Computed values

Al on Si's site near the interface of SiO2 on Si0.75Ge0.25(001) strained to Si, distance to interface 1 = 1.3 Å, in a-SiO2, O coordination number 4 | DFT (r2SCAN) (remark: one site in one model; shallow levels aren't counted) | lowest-energy charge state over the entire Si0.75Ge0.25 bandgap -1 e